A surface Ru atom (bonded to 6 Al and 4 Ru, and to C and Al of the adsorbate; 0.2 Å above the adsorbate-free surface's top heavy atom) beside intact adsorbed AlEt3 on clean RuAl(110) surface (adsorbed at a surface density of 1.00 × 10¹⁴ per cm²) was studied in r2SCAN+rVV10, where its shortest Ru-Al bond distance equals 2.57 Å, its maximum bond distance r_max(Ru–Al) equals 2.70 Å, its d_min(Ru–Ru) equals 2.90 Å, its longest Ru-Ru bond distance equals 3.09 Å, its Ru–C(ads) bond length equals 2.32 Å and its Ru–Al(ads) bond length equals 2.50 Å.